Simulation summary

Y2Rh3B3C2 (space group P4/nmm)
functional: r2SCAN+rVV10
magnetic moment per atom: 0.00 μB/atom

Sn₂FeZnO₆ (space group #1)
functional: r2SCAN+U
remark: the magnetic order is undecided
magnetic moment per atom: 0.00 μB/atom

VMgLiF₇ (space group #5)
functional: PBE+U
remark: the magnetic order is undecided
magnetic moment per atom: 0.10 μB/atom

WCaBa₂O₆ (space group #12)
functional: r2SCANh
magnetic moment per atom: 0.00 μB/atom

Pb₄Cd₃Mg₂ (space group #139)
functional: r2SCAN
magnetic moment per atom: 0.00 μB/atom

FeCoAl (space group P-3m1)
functional: r2SCAN
magnetic moment per atom: 1.20 μB/atom

AlBeAsTe (space group #29)
functional: r2SCAN+rVV10
magnetic moment per atom: 0.00 μB/atom

Sc5Pd4Si6 (space group Immm)
functional: PBE
magnetic moment per atom: 0.00 μB/atom

Fe₂NaKSe₄ (space group #82)
functional: r2SCAN+rVV10
magnetic moment per atom: 0.00 μB/atom

monoclinic CoNa₂SiO₄
functional: r2SCAN+rVV10
magnetic moment per atom: 0.00 μB/atom

MnLiH₃ (space group #221)
functional: r2SCAN
magnetic moment per atom: 0.71 μB/atom

AlLa₂Ca (space group #63)
functional: r2SCAN
magnetic moment per atom: 0.00 μB/atom